First-principles data

Compound & Symmetry & Case & Theory & net Bader charge on Cd in the ground state [e] & Bader charge difference Δq of Cd (defective minus pristine crystal) [e] \\
\hline
zinc-blende CdTe & F-43m & F on Te's site, charge +1, atom: Cd with 3 Te at 2.76 Å, 4.1 Å from the defect & DFT-r2SCAN & 0.59 & -0.01 \\